Simulation summary

## BaBiNbO6Sr in P222
r²SCAN results
E_f: -2.68 eV atom⁻¹

## W-Mo compound W3Mo in Cmcm
r²SCAN results
E_f: 0.00 eV atom⁻¹